## CuAu6Al (Cmmm)
r²SCAN results
states at the Fermi level: 0.27 per eV per atom

## Rh2TaSi (I4/mmm)
r²SCAN results
states at the Fermi level: 0.57 per eV per atom

## Sc₃Au₄Zn₂Ga₂ (P3̄m1)
r²SCAN results
states at the Fermi level: 0.43 per eV per atom

## Hf6CrGa2 (P-62m)
r²SCAN results
states at the Fermi level: 0.65 per eV per atom

## CaNb₄Se₈ (C2/m)
r²SCAN results
states at the Fermi level: 0.058 per eV per atom

## KEu(NH₂)₃ (P2₁/c)
r²SCAN results
states at the Fermi level: 0.15 per eV per atom

## Ni₃IrGa₂ (P2/m)
r²SCAN results
states at the Fermi level: 0.65 per eV per atom

## NiAu₂Bi₄ (R3̄m)
r2SCAN+rVV10 results
states at the Fermi level: 0.52 per eV per atom